Simulation summary

* HgB2C8N8 in P-3m1, at 1.5 GPa: rev-vdW-DF2 (remark: doubtful) orientationally averaged effective hole mass (harmonic average) 3.935 mₑ
* C2H4N2S2 in P2_1/c: r2SCAN meta-GGA (remark: doubtful) orientationally averaged effective hole mass (harmonic average) 2.790 mₑ